We ran AM05 on the (101̄0) face of Ta₂Ni₃Zn (P6₃/mmc, hexagonal) (film thickness 8.4 Å) and found that its mean density of states in a window of roughly ±0.2 eV centred on EF is 1.143 states/eV per atom.
When the (001) face of Sr₄RhPt (C2/c, monoclinic) (film thickness 8.3 Å) is calculated with vdW-DF2, the mean density of states in a window of roughly ±0.2 eV centred on EF is 0.564 states/eV per atom.
When the (100) face of Y₃GeTe₂ (Immm, orthorhombic) (film thickness 8.4 Å) is calculated with HSE06, the mean density of states in a window of roughly ±0.2 eV centred on EF is 0.447 states/eV per atom.
We ran mTASK on the (110) face of Mg₃ZnIn₂ (P4/mmm, tetragonal) (film thickness 8.9 Å) and found that its mean density of states in a window of roughly ±0.2 eV centred on EF is 0.309 states/eV per atom.
When MgNb₂Ir₂ (P4/mbm, tetragonal) is calculated with PBEsol, the mean density of states in a window of roughly ±0.2 eV centred on EF is 0.657 states/eV per atom.
We ran r2SCAN on a (010) slab of V₃WRu₂ (thickness ≈ 13 Å, indexed as {110} in the underlying cubic cell, Co substituted for the outermost Ru) and found that its mean density of states in a window of roughly ±0.2 eV centred on EF is 0.655 states/eV per atom.
We ran r2SCAN on the (100) face of YPt₂Cu (I4/mmm, tetragonal) (film thickness 10.2 Å) (remark: doubtful) and found that its mean density of states in a window of roughly ±0.2 eV centred on EF is 0.454 states/eV per atom.
When the (001) face of Ag₃Te₂ (P4̄2₁m, tetragonal) (film thickness 10.2 Å) is calculated with HSE06, the mean density of states in a window of roughly ±0.2 eV centred on EF is 0.426 states/eV per atom.
When ScNi₂Ga (Fm3̄m, cubic) is calculated with PBEsol, the mean density of states in a window of roughly ±0.2 eV centred on EF is 0.596 states/eV per atom and the ⟨vF⟩ is 4.753 10⁵ m/s.
We ran HISS+SOC on the (110) face of NbVMo₂ (Fm3̄m, cubic) (film thickness 4.4 Å) and found that its mean density of states in a window of roughly ±0.2 eV centred on EF is 0.729 states/eV per atom.
When the (11-20) surface of TiMo2 (P-3m1) (8.8 Å film) is calculated with HSE03, the mean density of states in a window of roughly ±0.2 eV centred on EF is 0.957 states/eV per atom.
We ran PBEsol on Sc₃Rh₂ (P3̄m1, trigonal) and found that its mean density of states in a window of roughly ±0.2 eV centred on EF is 0.739 states/eV per atom, its VRH shear modulus G is 34.02 GPa, its isotropic Young's modulus in the Voigt–Reuss–Hill (VRH) scheme is 92.61 GPa, its C11 is 154.7 GPa, its C12 is 84.41 GPa and its C13 is 95.11 GPa.
We ran LDA on the (010) face of WTi₂VC₄ (C2/m, monoclinic) (film thickness 7.5 Å) and found that its mean density of states in a window of roughly ±0.2 eV centred on EF is 0.463 states/eV per atom.
When the (100) face of Ta₄Ga₂N (Pbam, orthorhombic) (film thickness 7.2 Å) is calculated with r2SCAN, the mean density of states in a window of roughly ±0.2 eV centred on EF is 0.662 states/eV per atom.
When the (100) face of YScNi₂Zn (Imm2, orthorhombic) (film thickness 10.3 Å) is calculated with r2SCAN, the mean density of states in a window of roughly ±0.2 eV centred on EF is 0.636 states/eV per atom.
When the (0001) face of La₂Pd₆B (R3̄m, rhombohedral) (film thickness 15.4 Å) is calculated with r2SCAN, the mean density of states in a window of roughly ±0.2 eV centred on EF is 0.286 states/eV per atom.